Computed values

According to HSE06, a fluorine-for-oxygen substitution next to a magnesium-for-aluminum substitution in θ-Al2O3 (charge -1, spin 1/2, on the O site with 3 Al at a mean 1.83 Å and the Al site with 6 O at a mean 1.93 Å, about C1 symmetry, nucleus: O with 2 Al at 1.74 to 1.79 Å and 1 Mg at 1.99 Å, 3.46 Å from the atom with the most spin) (remark: this charge is never the stable one) has an atomic p spin population ρ_p (PAW sphere) of 0.025 electrons.